## anatase-type zirconium(IV) oxide, substitutional Y impurity at the Zr site, site fraction 1/10
PBEsol results
energy of substitution: 2.8 eV

## trigonal Cd2SeTe (P3m1, no. 156), substitutional Cl impurity at the Se site, site fraction 1/9
r2SCAN results
remark: doubtful
energy of substitution: 0.5 eV

## antiperovskite CTlY3 (Pm-3m, no. 221), substitutional In impurity at the Tl site, site fraction 1/8
MACE-MPA-0 (machine-learned potential) results
energy of substitution: -0.3 eV

## rhombohedral Sb2SiZn (R3m, no. 160), substitutional Sn impurity at the Si site, site fraction 1/13
PBE results
remark: doubtful: it includes the strain energy of another functional's geometry
energy of substitution: -0.5 eV

## ZnI2, Br substituting for I in a sheet, 1 in 24
r2SCAN results
energy of substitution: -0.4 eV

## trigonal Ga4S2SeTe (P3m1, no. 156), substitutional Sn impurity at the Ga site (site 4 of 4), site fraction 1/16
PET-OMat-S+D3(BJ) (machine-learned potential) results
energy of substitution: 1.0 eV

## orthorhombic Nb-Pt-Al compound NbPt2Al3 (Pmc21, no. 26), substitutional Ga impurity at the Pt site (11-fold site), site fraction 1/8
PET-OMAD-S (machine-learned potential) results
energy of substitution: 0.7 eV

## double perovskite Ba2NaO6Os, substitutional Rb impurity at the Ba site, site fraction 1/8
PET-OMat-S (machine-learned potential) results
energy of substitution: 2.9 eV